DFT results

We ran DFT (r2SCAN) on Sc2Zn3 (Cmcm) and found that its net magnetic moment is 0.00 μB per atom. We ran DFT (r2SCAN) on Na5SbO5 (C2/c) and found that its volume is 13.9 Å³ per atom.